Calculated properties

- bare (0001) facet of β-phase Si3N4, band of the rock of CH3 bonded to N (the 2nd highest in wavenumber of 3 such; 2 modes per cell) at the reacting site after the step SiMe3(NMe2) → SiMe3* + NMe2*, 1.5 nm² per periodic cell: PBEsol (remark: not checked against measurements; the product may have lower forms) infrared intensity (per cell, field normal to the surface) 0.1 km/mol
- amorphous InGaZnO4 surface carrying 6.9 × 10¹⁴ OH/cm², band of the bend of OH bonded to two Zn (the lower in wavenumber of 2 such; one mode per cell) at the reacting site before the step O-H* + O-SiH2(NHtBu)* → (O)2SiH2* + tBuNH2 (earlier: SiH2(NHtBu)2 binds at O-H and loses NHtBu as tBuNH2), 1.2 nm² per periodic cell: PBEsol (remark: not checked against measurements; one small patch, and a learned potential made the glass; less sure, as it couples to atoms that were held; rough, from few k-points) infrared intensity (per cell, summed over both in-plane directions) 100 km/mol
- Si0.5Ge0.5(100)-(2×1), with one H on each dimer atom, band of the bend of SiH bonded to three Ge (2 modes per cell) at the reacting site before the step Si-H* + HfCl4 → Si-HfCl3* + HCl, 1.2 nm² cell: rev-vdW-DF2 (remark: not checked against measurements; one random arrangement of the alloy) infrared intensity (per cell, field normal to the surface) 0.3 km/mol
- H-covered Si(110), band of the bend of GeH bonded to three Si (4 modes per cell) at the reacting site before the step H* + H* → H2(g) (at two top atoms that face each other across a trough (Ge-H and Ge-H)), 1.3 nm² cell: r2SCAN+rVV10 (remark: not checked against measurements) infrared intensity (per cell, field normal to the surface) 1.9 km/mol
- HfO2(-111) (monoclinic, hydroxylated, terminal OH 2.3/nm², bridging OH 2.3/nm²), band of the Hf-O stretch of OH bonded to two Hf (one mode per cell) at the reacting site after the step O-MoF5* + H2O → O-MoF4(OH)* + HF (earlier: MoF6 binds at O-H and loses F as HF), 1.3 nm² per periodic cell: PBEsol (remark: not checked against measurements; other bonds also changed, which the equation doesn't show; the product may have lower forms; less sure, as it couples to atoms that were held) infrared intensity (per cell, field normal to the surface) 0.6 km/mol
- amorphous SiO2 with 4.1 OH per nm², band of the rock of CH3 bonded to Si (the 2nd highest in wavenumber of 3 such; one mode per cell) at the reacting site after the step O-H* + SiMe3(NEt2) → O-SiMe2(NEt2)* + CH4, 1.5 nm² cell: PBEsol (remark: not checked against measurements; one small patch, and a learned potential made the glass; the product may have lower forms) infrared intensity (per cell, field normal to the surface) 11 km/mol
- clean (110) surface of molybdenum, band of the skeletal bend at N bonded to two C and two Mo (mixed with the antisymmetric Mo-N stretch of N bonded to two C and two Mo; the lower in wavenumber of 2 such; one mode per cell) at the reacting site after the step SiMe3(NMe2) → SiMe3* + NMe2*, 1.1 nm² per periodic cell: rev-vdW-DF2 (remark: not checked against measurements; the product may have lower forms) infrared intensity (per cell, field normal to the surface) 0.0 km/mol
- (010) facet of beta-phase Ga2O3 hydroxylated to 5.8 terminal and 5.8 bridging OH sites per nm², band of the torsion of OH bonded to Ga (mixed with the Ga-O stretch of OH bonded to two Ga; the lower in wavenumber of 2 such; 2 modes per cell), 1.4 nm² per periodic cell: rev-vdW-DF2 (remark: not checked against measurements; less sure, as it couples to atoms that were held) infrared intensity (per cell, field normal to the surface) 1.7 km/mol
- clean (0001) surface of ruthenium, band of the symmetric stretch of H bonded to Ru and Si (mixed with the antisymmetric stretch of H bonded to Ru and Si; 2 modes per cell) at the reacting site before the step Cl* + SiH3* → SiH3Cl (earlier: SiH3Cl dissociates at its bond to Cl), 1.0 nm² per periodic cell: PBEsol (remark: not checked against measurements) infrared intensity (per cell, field normal to the surface) 9.7 km/mol
- TiN(111), with a full layer of O in the places of the next N, and H on one O in three, band of the rock of CH3 bonded to Si (the highest in wavenumber of 3 such; 3 modes per cell) at the reacting site after the step O-H* + SiMe3(NMe2) → O-SiMe3* + HNMe2, 0.9 nm² cell: rev-vdW-DF2 (remark: not checked against measurements; an idealized termination; the product may have lower forms) infrared intensity (per cell, field normal to the surface) 75 km/mol
- bare (0001) surface of α-Al2O3, band of the antisymmetric Al-O stretch of O bonded to three Al and Mo (the higher in wavenumber of 2 such; one mode per cell) at the reacting site after the step MoF6 → MoF5* + F*, 1.4 nm² per periodic cell: rev-vdW-DF2 (remark: not checked against measurements; the product may have lower forms) infrared intensity (per cell, field normal to the surface) 3.4 km/mol
- clean (111) surface of iridium, band of the umbrella of GeH3 bonded to Ir (one mode per cell) at the reacting site after the step GeH4 → GeH3* + H*, 1.0 nm² per periodic cell: r2SCAN+rVV10 (remark: not checked against measurements; the product may have lower forms) infrared intensity (per cell, field normal to the surface) 110 km/mol